First-principles data

* hexagonal GaN, K-on-Ga substitution (K_{Ga}), total magnetic moment 1 μB for q = -1 and 0 μB for q = -2: HISS (remark: such barriers missed their lab check, and real ones can be far lower) classical thermal barrier for electron capture from the 1D configuration-coordinate model, starting charge state -1 0.48 eV, electron capture barrier from Marcus theory (initial charge state -1) 0.53 eV, Marcus hole-capture barrier, q = -2 0.50 eV
* baddeleyite-type HfO₂, vacancy–H complex (V_{O}–Hᵢ), charge -2, spin 1/2, on the O site with 4 Hf at a mean 2.20 Å, about C1 symmetry, nucleus: O with 4 Hf at 2.11 to 2.27 Å, 2.27 Å from the atom with the most spin: r2SCAN on HSE06 geometries (remark: in a test radical the isotropic part was over 25% off the all-electron value) isotropic ¹⁷O hyperfine constant A_iso -9.27 MHz, anisotropic ¹⁷O hyperfine coupling constant b (A∥ = a + 2b) -3.02 MHz
* gas-phase dissociative electron attachment e⁻ + SnCl2(NMe2) → SnCl2 + NMe2⁻: B2GP-PLYP-D3(BJ)//ωB97X-D3(BJ) (remark: not checked against measurements) thermochemical onset at 0 K 0.59 eV
* O-site N dopant in amorphous InGaZnO (In/Ga/Zn = 2/1/2), on a fourfold-coordinated O site with Zn (1.93, 1.93 Å) and In (2.16, 2.22 Å) neighbors in the defect-free host: DD-PBE0 (remark: a learned potential made the glass; not checked against measurements, and a related check on crystals missed; one site in one model) ΔE_rxn of O vacancy filling (½N₂ reference, charge 0 → -1, EF = EC, negative when favored) -0.31 eV, ΔE_rxn of O vacancy filling (½N₂ reference, charge +2 → -1, EF = EC, negative when favored) -1.27 eV
* (2×1)-reconstructed Ge(100) surface with each dimer atom capped by a single H, band of the skeletal bend at N bonded to two C and Hf (mixed with the skeletal bend at Hf bonded to Ge and three N; the 2nd highest in wavenumber of 3 such; one mode per cell) at the reacting site after the step Ge-H* + Hf(NEtMe)4 → Ge-Hf(NEtMe)3* + HNEtMe, computational cell 1.3 nm² in area: PBEsol (remark: the product may have lower forms) harmonic frequency 406 cm^-1
* Rh_2 cluster on α-cristobalite SiO₂(101) with 4.9 Si-CH₃ groups per nm², adsorbed without reacting with the surface: r2SCAN+rVV10 (remark: this method missed its lab check; rests on an intact structure that is metastable against reacting with the surface) energy of the heaped or upright form less the flat-lying form 0.45 eV
* BCl₃* on Rh(111): r2SCAN+rVV10//rev-vdW-DF2 (remark: the same calculation in rev-vdW-DF2 missed its lab check on binding energies; the slab's lower magnetic state isn't used) ΔG of adsorption at 200 °C and a pressure of 10 Pa, harmonic adsorbate model -0.54 eV, ΔG of adsorption at 300 °C and a pressure of 10 Pa, harmonic adsorbate model -0.30 eV, ΔG of adsorption at 400 °C and a pressure of 10 Pa, harmonic adsorbate model -0.05 eV
* Mg-doped polar orthorhombic ZrO₂ (Pca2₁) with Mg on 3.12% of cation sites and charge-compensating vacancies on 1.56% of O sites, biaxially strained (-1%) (001) film, single Zr₃₁MgO₆₃ SQS, coherent polarization reversal by exchange of the polar and nonpolar spacer layers: r2SCAN+rVV10 (remark: this method missed its lab check; real films switch at far lower fields) intrinsic coercive field from the maximum slope of the switching path, forward 8.8 MV/cm, ideal coercive field from the steepest point of the switching energy profile, backward 6.9 MV/cm